First-principles data

With r²SCAN, we obtain for Ca2Ag3 [R-3m] an unscreened plasma frequency of 4.79 eV, a square root of the mean-square Fermi velocity of 7.36 ×10⁵ m/s, a product of resistivity and mean free path of 16.6 ×10⁻¹⁶ Ω m², a lowest plasma frequency ωp of 4.70 eV, a highest plasma frequency ωp in any direction of 4.98 eV and a product of resistivity and electron mean free path along the most favourable axis of 16.5 ×10⁻¹⁶ Ω m².
With r²SCAN, we obtain for MnNiRhAl [F-43m] an unscreened plasma frequency of 5.60 eV, a square root of the mean-square Fermi velocity of 7.85 ×10⁵ m/s, a product of resistivity and mean free path of 13.3 ×10⁻¹⁶ Ω m² and a degree of spin polarization of the current of 93 %.
With r²SCAN, we obtain for ZrFe₂P₂ (zirconium iron phosphide) [P3̄m1] an unscreened plasma frequency of 2.60 eV, a square root of the mean-square Fermi velocity of 2.47 ×10⁵ m/s, a product of resistivity and mean free path of 19.1 ×10⁻¹⁶ Ω m², a lowest plasma frequency ωp of 2.53 eV, a highest plasma frequency ωp in any direction of 2.72 eV and a product of resistivity and electron mean free path along the most favourable axis of 17.7 ×10⁻¹⁶ Ω m².
With r²SCAN, we obtain for Ce₂CuS₄ (cerium copper sulfide) [P2₁/m] an unscreened plasma frequency of 2.38 eV, a square root of the mean-square Fermi velocity of 2.94 ×10⁵ m/s, a product of resistivity and mean free path of 43.8 ×10⁻¹⁶ Ω m², a lowest plasma frequency ωp of 0.17 eV, a highest plasma frequency ωp in any direction of 4.10 eV and a product of resistivity and electron mean free path along the most favourable axis of 14.8 ×10⁻¹⁶ Ω m².
Calculations on RbAmO₂ (rubidium americium oxide) [P6₃/mmc] with r²SCAN yield an unscreened plasma frequency of 0.30 eV, a square root of the mean-square Fermi velocity of 0.84 ×10⁵ m/s, a product of resistivity and mean free path of 497 ×10⁻¹⁶ Ω m², a lowest plasma frequency ωp of 0.12 eV, a highest plasma frequency ωp in any direction of 0.36 eV and a product of resistivity and electron mean free path along the most favourable axis of 360 ×10⁻¹⁶ Ω m².
With r²SCAN, we obtain for intermetallic Y₁₂Ni₆Zn [Im3̄] an unscreened plasma frequency of 1.43 eV, a square root of the mean-square Fermi velocity of 1.35 ×10⁵ m/s, a product of resistivity and mean free path of 35.4 ×10⁻¹⁶ Ω m² and a degree of spin polarization of the current of -7 %.
With r²SCAN, we obtain for Zr6Ru5Zn [Immm] an unscreened plasma frequency of 3.17 eV, a square root of the mean-square Fermi velocity of 4.39 ×10⁵ m/s, a product of resistivity and mean free path of 23.9 ×10⁻¹⁶ Ω m², a lowest plasma frequency ωp of 2.98 eV, a highest plasma frequency ωp in any direction of 3.45 eV and a product of resistivity and electron mean free path along the most favourable axis of 20.6 ×10⁻¹⁶ Ω m².
Calculations on Cu2Au4AlSb [R-3m] with r²SCAN yield an unscreened plasma frequency of 6.45 eV, a square root of the mean-square Fermi velocity of 9.13 ×10⁵ m/s, a product of resistivity and mean free path of 11.3 ×10⁻¹⁶ Ω m², a lowest plasma frequency ωp of 6.38 eV, a highest plasma frequency ωp in any direction of 6.59 eV and a product of resistivity and electron mean free path along the most favourable axis of 10.7 ×10⁻¹⁶ Ω m².
With r²SCAN, we obtain for Am6VO12 [R-3] an unscreened plasma frequency of 0.69 eV, a square root of the mean-square Fermi velocity of 0.72 ×10⁵ m/s, a product of resistivity and mean free path of 81.3 ×10⁻¹⁶ Ω m², a lowest plasma frequency ωp of 0.67 eV, a highest plasma frequency ωp in any direction of 0.72 eV and a product of resistivity and electron mean free path along the most favourable axis of 79.1 ×10⁻¹⁶ Ω m².
With r²SCAN, we obtain for intermetallic MgMnRhCu [I4̄m2] an unscreened plasma frequency of 3.43 eV, a square root of the mean-square Fermi velocity of 5.00 ×10⁵ m/s, a product of resistivity and mean free path of 21.9 ×10⁻¹⁶ Ω m², a lowest plasma frequency ωp of 3.25 eV, a highest plasma frequency ωp in any direction of 3.52 eV and a product of resistivity and electron mean free path along the most favourable axis of 21.1 ×10⁻¹⁶ Ω m².
Calculations on intermetallic TaIrAl₂ [P4/mmm] with r²SCAN yield an unscreened plasma frequency of 4.90 eV, a square root of the mean-square Fermi velocity of 7.78 ×10⁵ m/s, a product of resistivity and mean free path of 16.4 ×10⁻¹⁶ Ω m², a lowest plasma frequency ωp of 4.81 eV, a highest plasma frequency ωp in any direction of 5.07 eV and a product of resistivity and electron mean free path along the most favourable axis of 15.6 ×10⁻¹⁶ Ω m².
Calculations on Ra4Pd [P2/m] with r2SCAN+rVV10 yield an unscreened plasma frequency of 1.81 eV, a square root of the mean-square Fermi velocity of 3.58 ×10⁵ m/s, a product of resistivity and mean free path of 58.2 ×10⁻¹⁶ Ω m², a lowest plasma frequency ωp of 1.76 eV, a highest plasma frequency ωp in any direction of 1.84 eV and a product of resistivity and electron mean free path along the most favourable axis of 51.6 ×10⁻¹⁶ Ω m².
With r²SCAN, we obtain for PdPtB (palladium platinum boride) [Pmn2₁] an unscreened plasma frequency of 5.58 eV, a square root of the mean-square Fermi velocity of 7.69 ×10⁵ m/s, a product of resistivity and mean free path of 13.0 ×10⁻¹⁶ Ω m², a lowest plasma frequency ωp of 4.19 eV, a highest plasma frequency ωp in any direction of 6.65 eV and a product of resistivity and electron mean free path along the most favourable axis of 8.60 ×10⁻¹⁶ Ω m².
With r²SCAN, we obtain for PrB₆ (praseodymium boride) [Pm3̄m] an unscreened plasma frequency of 5.76 eV, a square root of the mean-square Fermi velocity of 11.2 ×10⁵ m/s and a product of resistivity and mean free path of 17.2 ×10⁻¹⁶ Ω m².
Calculations on intermetallic MgAg₆Zn₅ [Immm] with r²SCAN yield an unscreened plasma frequency of 8.22 eV, a square root of the mean-square Fermi velocity of 13.1 ×10⁵ m/s, a product of resistivity and mean free path of 9.86 ×10⁻¹⁶ Ω m², a lowest plasma frequency ωp of 7.83 eV, a highest plasma frequency ωp in any direction of 8.55 eV and a product of resistivity and electron mean free path along the most favourable axis of 9.24 ×10⁻¹⁶ Ω m².
Calculations on Ti₄InAlN₂ (titanium indium aluminum nitride) [P6̄m2] with r²SCAN yield an unscreened plasma frequency of 3.46 eV, a square root of the mean-square Fermi velocity of 3.52 ×10⁵ m/s, a product of resistivity and mean free path of 16.3 ×10⁻¹⁶ Ω m², a lowest plasma frequency ωp of 2.78 eV, a highest plasma frequency ωp in any direction of 3.75 eV and a product of resistivity and electron mean free path along the most favourable axis of 15.0 ×10⁻¹⁶ Ω m².
With r²SCAN, we obtain for Mn₃Cr₉S₁₆ (manganese chromium sulfide) [R3m] an unscreened plasma frequency of 0.32 eV, a square root of the mean-square Fermi velocity of 0.80 ×10⁵ m/s, a product of resistivity and mean free path of 414 ×10⁻¹⁶ Ω m², a lowest plasma frequency ωp of 0.14 eV, a highest plasma frequency ωp in any direction of 0.38 eV and a product of resistivity and electron mean free path along the most favourable axis of 302 ×10⁻¹⁶ Ω m².
Calculations on Ni₆Ge₂Si [P6̄2m] with r²SCAN yield an unscreened plasma frequency of 3.52 eV, a square root of the mean-square Fermi velocity of 4.62 ×10⁵ m/s, a product of resistivity and mean free path of 18.7 ×10⁻¹⁶ Ω m², a lowest plasma frequency ωp of 3.27 eV, a highest plasma frequency ωp in any direction of 3.97 eV and a product of resistivity and electron mean free path along the most favourable axis of 14.2 ×10⁻¹⁶ Ω m².
With r²SCAN, we obtain for intermetallic ZrTi₅Al₃ [P6₃/mcm] an unscreened plasma frequency of 2.22 eV, a square root of the mean-square Fermi velocity of 1.73 ×10⁵ m/s, a product of resistivity and mean free path of 19.8 ×10⁻¹⁶ Ω m², a lowest plasma frequency ωp of 1.76 eV, a highest plasma frequency ωp in any direction of 2.93 eV and a product of resistivity and electron mean free path along the most favourable axis of 11.3 ×10⁻¹⁶ Ω m².
Calculations on intermetallic Sc₂CoCuIn₄ [Amm2] with r²SCAN yield an unscreened plasma frequency of 2.71 eV, a square root of the mean-square Fermi velocity of 3.45 ×10⁵ m/s, a product of resistivity and mean free path of 25.3 ×10⁻¹⁶ Ω m², a lowest plasma frequency ωp of 2.31 eV, a highest plasma frequency ωp in any direction of 2.89 eV and a product of resistivity and electron mean free path along the most favourable axis of 21.5 ×10⁻¹⁶ Ω m².
Calculations on intermetallic Hf₂CuZn [Amm2] with r²SCAN yield an unscreened plasma frequency of 4.11 eV, a square root of the mean-square Fermi velocity of 3.65 ×10⁵ m/s, a product of resistivity and mean free path of 11.3 ×10⁻¹⁶ Ω m², a lowest plasma frequency ωp of 3.10 eV, a highest plasma frequency ωp in any direction of 4.55 eV and a product of resistivity and electron mean free path along the most favourable axis of 8.56 ×10⁻¹⁶ Ω m².
With r²SCAN, we obtain for Ni₂Rh₄Sn₂B (nickel rhodium tin boride) [I4/mmm] an unscreened plasma frequency of 2.54 eV, a square root of the mean-square Fermi velocity of 2.49 ×10⁵ m/s, a product of resistivity and mean free path of 21.0 ×10⁻¹⁶ Ω m², a lowest plasma frequency ωp of 2.32 eV, a highest plasma frequency ωp in any direction of 2.64 eV and a product of resistivity and electron mean free path along the most favourable axis of 19.9 ×10⁻¹⁶ Ω m².
Calculations on intermetallic Hf₂ZrCo₂ [P4/mbm] with r²SCAN yield an unscreened plasma frequency of 2.62 eV, a square root of the mean-square Fermi velocity of 2.01 ×10⁵ m/s, a product of resistivity and mean free path of 15.5 ×10⁻¹⁶ Ω m², a lowest plasma frequency ωp of 2.19 eV, a highest plasma frequency ωp in any direction of 3.31 eV and a product of resistivity and electron mean free path along the most favourable axis of 9.82 ×10⁻¹⁶ Ω m².
Calculations on intermetallic Ag₈InGa₂ [C2/m] with r²SCAN yield an unscreened plasma frequency of 6.88 eV, a square root of the mean-square Fermi velocity of 10.6 ×10⁵ m/s, a product of resistivity and mean free path of 11.6 ×10⁻¹⁶ Ω m², a lowest plasma frequency ωp of 6.60 eV, a highest plasma frequency ωp in any direction of 7.17 eV and a product of resistivity and electron mean free path along the most favourable axis of 11.2 ×10⁻¹⁶ Ω m².